First-principles data

According to DD-PBE0 on HSE06 geometries, Au on Si's site next to interstitial Na in diamond cubic Si (Fd-3m) (charge +1, spin 1/2, about Cs symmetry) (remark: the ground state is unsure) has a spin population summed over all Au atoms of 0.14 electrons, a spin population summed over all Na atoms of 0.01 electrons and a spin population summed over all Si atoms of 0.85 electrons.